Calculated properties

cubic Ti3Ta3Ru8Sn2 (Pm-3m, no. 221) by r²SCAN+rVV10 -> incompressibility 246 GPa
monoclinic Hf2O2SeS (P21, no. 4) by r2SCAN -> incompressibility 145 GPa
hexagonal CsCdAs (P63/mmc, no. 194), neutral cadmium vacancy (V_Cd), Cd-rich conditions by r2SCAN -> defect formation enthalpy ΔHf 2.1 eV
tetragonal FeGa2 (P4/mmm, no. 123), (112)-oriented surface by r2SCAN -> WF 3.9 eV
phenakite-type Li2MoO4 by r2SCAN -> incompressibility 47 GPa
tetragonal HgF2 (P42/mnm, no. 136), (101)-oriented surface by band alignment in G0W0 (on r²SCAN's bands) -> G0W0 ionization potential 9.54 eV, G0W0 electron affinity of the most stable surface 5.86 eV
rhombohedral NaLi4CuSb2 (R3m, no. 160) by r2SCAN -> E_form -0.6 eV atom⁻¹
orthorhombic Mg2Zr5N8 (F222, no. 22) by r2SCAN -> shear modulus 125 GPa, E 308 GPa